| crystal | space group | functional | formation energy per atom [eV atom⁻¹] |
|---|---|---|---|
| SrCaPdZn | R3m, rhombohedral | r2SCAN+rVV10 | -0.44 |